DFT results

MgSc3Ag4 in Im-3m was studied in revTPSS (remark: doubtful: it includes the strain energy of another functional's geometry), where its ΔH_mix relative to ScAg (Pm-3m) and MgAg (Pm-3m) equals 24.76 meV atom⁻¹.